{"formula": "HgCd2Se3", "sg": "Cc, No. 9", "case": "valence-band holes", "xc": "r2SCAN with spin–orbit coupling", "remark": "The undoped crystal's own electrons and holes change the coefficient by 10 μV/K or more up to 10¹⁸ per cm³ at 600 K and up to 10¹⁹ at 900 K, and the second set's often at heavier doping and lower temperature too. Those values, of which some even have their sign reversed, hang on the gap, and on giving electrons and holes the same relaxation time. r2SCAN usually makes a gap too narrow. HSE06 gives these bands a gap of 0.81 eV", "thermopower S with 1e+18 carriers/cm³ at room temperature [μV/K]": 500, "thermopower S with 1e+19 carriers/cm³ at room temperature [μV/K]": 304, "thermopower S with 1e+20 carriers/cm³ at room temperature [μV/K]": 132, "thermopower S with 1e+21 carriers/cm³ at room temperature [μV/K]": 51}
{"formula": "Ga2SiSe", "sg": "I-42d", "case": "holes", "xc": "r2SCAN with spin–orbit coupling", "thermopower S with 1e+18 carriers/cm³ at room temperature [μV/K]": 518, "thermopower S with 1e+19 carriers/cm³ at room temperature [μV/K]": 328, "thermopower S with 1e+20 carriers/cm³ at room temperature [μV/K]": 167, "thermopower S with 1e+21 carriers/cm³ at room temperature [μV/K]": 60}
{"formula": "RhAs3", "sg": "Im-3", "case": "holes", "xc": "HSE06 with spin–orbit coupling", "thermopower S with 1e+18 carriers/cm³ at room temperature [μV/K]": 76, "thermopower S with 1e+19 carriers/cm³ at room temperature [μV/K]": 50}
{"formula": "Ba3Cu2Sc2O5S2", "sg": "I4/mmm", "case": "electrons", "xc": "r2SCAN with spin–orbit coupling", "thermopower S with 1e+18 carriers/cm³ at room temperature [μV/K]": -416, "thermopower S with 1e+19 carriers/cm³ at room temperature [μV/K]": -225, "thermopower S with 1e+20 carriers/cm³ at room temperature [μV/K]": -71}